Calculated properties

KNaLiLaI6 (R3) was studied in HSE06 (remark: doubtful: it includes the strain energy of another functional's geometry), where its energy relative to the composition-weighted average of KNa<sub>2</sub>LaI<sub>6</sub> and KLi<sub>2</sub>LaI<sub>6</sub> in their R3 forms equals -1.961 meV per atom.
Within r²SCAN+rVV10, a 2D slab of MnPt<sub>3</sub>O<sub>8</sub> (No. 166) (1L nanosheet) (remark: not the ground state) is found to have an electron affinity (EA) of 5.83 eV.
A thin (110)-oriented layer of Zr<sub>2</sub>FeIn (~9 Å thick, indexed on the ordered crystal's axes, outermost In replaced by Ga) was studied in HSE06, where its workfunction equals 4.05 eV.
Within r²SCAN, a (101)-oriented surface of Ti<sub>4</sub>FeRh (No. 123) (11.4 Å thick) is found to have an E<sub>surf</sub> of 2.46 J m⁻².
Within PBEsol, the (11-20) surface of MgNi4P2 (R-3m) (7.5 Å film) is found to have a density of electronic states g(E) within roughly 0.2 eV on either side of the Fermi level of 0.706 states/eV per atom.
A neutral missing Mn atom (v<sub>Mn</sub>) in TiMn<sub>2</sub>Sb (No. 225) (32-atom supercell, referenced to the pure elements) was studied in PET-OMat-S (machine-learned potential), where its formation energy E<sub>f</sub> equals 0.39 eV.
Within SevenNet-0 (machine-learned potential), a (11-20)-oriented surface of GdCd<sub>2</sub> (No. 191) (9.8 Å thick) is found to have an E<sub>surf</sub> of 0.62 J m⁻².
Within LDA, a (110)-oriented surface of Co<sub>4</sub>NiAl<sub>5</sub> (No. 123) (8.0 Å thick) is found to have a density of electronic states g(E) within roughly 0.2 eV on either side of the Fermi level of 0.648 states/eV per atom.
YCu<sub>4</sub>Ga (No. 65) was studied in HSE06, where its density of electronic states g(E) within roughly 0.4 eV on either side of the Fermi level equals 0.369 states/eV per atom.
TaSe2 (P-6m2) was studied in r²SCAN+D3(BJ), where its heat of formation equals -0.93 eV per atom.
Within MACE-MPA-0 (machine-learned potential), CoCu<sub>4</sub>NiAl<sub>6</sub> (No. 10) is found to have a heat of formation of -0.35 eV per atom.
Within PBEsol, a (100)-oriented surface of Co<sub>2</sub>Pd<sub>2</sub>Ni<sub>5</sub> (No. 12) (20.5 Å thick) is found to have an E<sub>surf</sub> of 2.94 J m⁻².
Ir incorporated on the Pt sublattice (Ir<sub>Pt</sub>) in CoPtNi<sub>2</sub> (No. 99) (1 of 8 replaced) was studied in PBEsol, where its density of electronic states g(E) within roughly 0.4 eV on either side of the Fermi level equals 1.355 states/eV per atom, its spin polarization ratio near the Fermi energy equals -49.14 %, its total magnetization of the cell equals 26.48 μ_B and its maximum local spin moment equals 1.798 μ_B.
A (001) film of LaRuIn4 (about 15 Å thick (on the ordered crystal's own axes), with Sn for the outermost In) was studied in optB88-vdW, where its workfunction equals 3.54 eV.
Within r²SCAN+SOC, the (110) surface of SrMg2Y (P4/mmm) (13.9 Å film) is found to have a workfunction of 3.27 eV.
Within PBEsol, KCuS (No. 63) is found to have a V/N of 21.0 Å³ per atom.
Within TM, HfWTi<sub>3</sub>C<sub>5</sub> (No. 160) is found to have a density of electronic states g(E) within roughly 0.4 eV on either side of the Fermi level of 0.244 states/eV per atom.
A thin (100)-oriented layer of IrNi<sub>4</sub> (t<sub>film</sub> ≈ 8 Å, surface ∥ parent {310}_cubic) was studied in BEEF-vdW, where its density of electronic states g(E) within roughly 0.2 eV on either side of the Fermi level equals 1.508 states/eV per atom, its spin polarization ratio near the Fermi energy equals -36.37 % and its maximum local spin moment equals 0.766 μ_B.
Within mBEEF, the (100) surface of CuAl2-type Ta2Ni (I4/mcm) (9.2 Å film) is found to have a density of electronic states g(E) within roughly 0.2 eV on either side of the Fermi level of 1.065 states/eV per atom.
Hf<sub>4</sub>Nb<sub>3</sub>WC<sub>6</sub> (No. 1) was studied in PBEsol, where its heat of formation equals -0.79 eV per atom.
Within PET-OMat-S (machine-learned potential), a (11-20)-oriented surface of Ca<sub>4</sub>PdAu<sub>2</sub>Ag (No. 166) (5.0 Å thick) is found to have an E<sub>surf</sub> of 0.48 J m⁻².
Within PET-MAD-S 1.6 (machine-learned potential), Nb incorporated on the W sublattice (Nb<sub>W</sub>) in Ta<sub>3</sub>W<sub>2</sub> (No. 139) (1 of 10 replaced) is found to have a substitution energy E<sub>sub</sub> of 0.19 eV.
Within r²SCAN+rVV10+SOC, a (110)-oriented surface of Sc<sub>2</sub>PdAg (No. 225) (7.0 Å thick) is found to have a density of electronic states g(E) within roughly 0.2 eV on either side of the Fermi level of 0.783 states/eV per atom.
Within vdW-DF-C09, a (100)-oriented surface of CaHfIr (No. 129) (6.7 Å thick) (remark: doubtful: it includes the strain energy of another functional's geometry) is found to have an E<sub>surf</sub> of 1.68 J m⁻².
Within r²SCAN, Ir<sub>4</sub>Sb<sub>3</sub>AsS<sub>4</sub> (No. 146) is found to have a heat of formation of -0.61 eV per atom.
Within PBEsol, a neutral B antisite on the Si site (B<sub>Si</sub>) in Co<sub>5</sub>B<sub>2</sub>Si (No. 69) (32-atom supercell, referenced to the pure elements) (remark: doubtful: it relaxed to a cell whose proportions differ from the given one's by over 8%) is found to have a formation energy E<sub>f</sub> of 0.90 eV.
Within PBEsol, CrAu5 (Cmmm) (remark: doubtful: it relaxed to a cell whose proportions differ from the given one's by over 8%) is found to have a density of electronic states g(E) within roughly 0.4 eV on either side of the Fermi level of 0.421 states/eV per atom and a maximum local spin moment of 3.649 μ_B.
Within HSE06, Y incorporated on the In sublattice (Y<sub>In</sub>) in InGaO<sub>3</sub> II (1 of 6 replaced) is found to have a calculated maximum bandgap in the neighbourhood of the Fermi energy of 3.492 eV and a calculated HOMO-LUMO gap of 3.492 eV. Experiment gives undoped InGaO3 (β-Ga2O3 type, C2/m) a band gap of 3.3 eV (approximate).
iridium monoboride (IrB) (No. 63) was studied in LDA, where its density of electronic states g(E) within roughly 0.4 eV on either side of the Fermi level equals 0.143 states/eV per atom.
ScAuZn (No. 189) was studied in HSE06, where its calculated band gap equals 0.00 eV.
A thin (110)-oriented layer of BaPdGa (~10 Å thick, indexed on the ordered crystal's axes, outermost Ba replaced by Sr) was studied in PBEsol, where its density of electronic states g(E) within roughly 0.2 eV on either side of the Fermi level equals 0.622 states/eV per atom.
Within MACE-MPA-0 (machine-learned potential), a (0001)-oriented surface of hexagonal gadolinium oxide (No. 164) (11.7 Å thick) is found to have an E<sub>surf</sub> of 0.79 J m⁻².